{"formula": "gaseous Ga(iPr)2", "case": "name: diisopropylgallium", "xc": "binary-encounter-Bethe (BEB) theory on G0W0 levels//ωB97X-D3(BJ)", "remark": "this method missed its lab check", "total electron ionization (EI) cross-section maximum [Å²]": 21.9}
{"formula": "gaseous GaCl2(NSi2H6)", "case": "name: dichloro(disilylamido)gallium", "xc": "binary-encounter-Bethe (BEB) theory on Hartree-Fock orbitals with an ωB97M-V threshold", "remark": "this method missed its lab check", "total electron ionization (EI) cross-section maximum [Å²]": 17.8}
{"formula": "gaseous GaMe3(py)", "case": "name: trimethyl(pyridine)gallium", "xc": "binary-encounter-Bethe (BEB) theory on G0W0 levels//ωB97X-D3(BJ)", "remark": "this method missed its lab check", "total electron ionization (EI) cross-section maximum [Å²]": 26.8}
{"formula": "gaseous Ti(OMe)3", "case": "name: trimethoxotitanium", "xc": "binary-encounter-Bethe (BEB) theory on G0W0 levels//ωB97X-D3(BJ)", "remark": "not checked against measurements", "total electron ionization (EI) cross-section maximum [Å²]": 19.0, "electron energy at the ionization cross section maximum [eV]": 82}
{"formula": "gaseous MoO3", "case": "name: molybdenum trioxide", "xc": "binary-encounter-Bethe (BEB) theory on G0W0 levels//ωB97X-D3(BJ)", "remark": "not checked against measurements", "total electron ionization (EI) cross-section maximum [Å²]": 9.28, "electron energy at the ionization cross section maximum [eV]": 92}
{"formula": "gaseous Mg(vinyl)Cl", "case": "name: chloro(vinyl)magnesium", "xc": "binary-encounter-Bethe (BEB) theory on G0W0 levels//ωB97X-D3(BJ)", "remark": "this method missed its lab check", "total electron ionization (EI) cross-section maximum [Å²]": 11.7}
{"formula": "gaseous SnCl(NMe2)2", "case": "name: chlorobis(dimethylamido)tin", "xc": "binary-encounter-Bethe (BEB) theory on Hartree-Fock orbitals with an ωB97M-V threshold", "remark": "this method missed its lab check; its ionization threshold is unsure", "total electron ionization (EI) cross-section maximum [Å²]": 22.2}
{"formula": "gaseous AlH2(OMe)", "case": "name: dihydrido(methoxo)aluminium", "xc": "binary-encounter-Bethe (BEB) theory on Hartree-Fock orbitals with an ωB97M-V threshold", "remark": "this method missed its lab check", "total electron ionization (EI) cross-section maximum [Å²]": 7.94}
{"formula": "gaseous SiF3(NHtBu)", "case": "name: (tert-butylamino)trifluorosilane", "xc": "binary-encounter-Bethe (BEB) theory on G0W0 levels//ωB97X-D3(BJ)", "remark": "this method missed its lab check", "total electron ionization (EI) cross-section maximum [Å²]": 18.6}
{"formula": "gaseous As(NCO)3", "case": "name: tris(isocyanato)arsine", "xc": "binary-encounter-Bethe (BEB) theory on Hartree-Fock orbitals with an ωB97M-V threshold", "remark": "this method missed its lab check", "total electron ionization (EI) cross-section maximum [Å²]": 14.2}
{"formula": "gaseous Rh(OH)2", "case": "name: dihydroxorhodium", "xc": "binary-encounter-Bethe (BEB) theory on G0W0 levels//ωB97X-D3(BJ)", "remark": "not checked against measurements", "total electron ionization (EI) cross-section maximum [Å²]": 10.5, "electron energy at the ionization cross section maximum [eV]": 85}
{"formula": "gaseous IF7", "case": "name: iodine heptafluoride", "xc": "binary-encounter-Bethe (BEB) theory on G0W0 levels//ωB97X-D3(BJ)", "remark": "this method missed its lab check", "total electron ionization (EI) cross-section maximum [Å²]": 11.5}
{"formula": "gaseous P(vinyl)2", "case": "name: divinylphosphorus", "xc": "binary-encounter-Bethe (BEB) theory on G0W0 levels//ωB97X-D3(BJ)", "remark": "this method missed its lab check", "total electron ionization (EI) cross-section maximum [Å²]": 14.5}
{"formula": "gaseous TiCl(NH2)", "case": "name: amidochlorotitanium", "xc": "binary-encounter-Bethe (BEB) theory on G0W0 levels//ωB97X-D3(BJ)", "remark": "not checked against measurements", "total electron ionization (EI) cross-section maximum [Å²]": 10.9, "electron energy at the ionization cross section maximum [eV]": 70}
{"formula": "gaseous CoF3", "case": "name: cobalt trifluoride", "xc": "binary-encounter-Bethe (BEB) theory on G0W0 levels//ωB97X-D3(BJ)", "remark": "not checked against measurements", "total electron ionization (EI) cross-section maximum [Å²]": 6.72, "electron energy at the ionization cross section maximum [eV]": 125}
{"formula": "gaseous ZrCl2(NH2)2", "case": "name: diamidodichlorozirconium", "xc": "binary-encounter-Bethe (BEB) theory on G0W0 levels//ωB97X-D3(BJ)", "remark": "not checked against measurements", "total electron ionization (EI) cross-section maximum [Å²]": 17.2, "electron energy at the ionization cross section maximum [eV]": 72}